Computed values

| compound | symmetry | system | method | computed energy band gap [eV] |
|---|---|---|---|---|
| TiMo2S5Se | Cm | sheet, 1 layer | HSE06+D3(BJ) | 0.6 |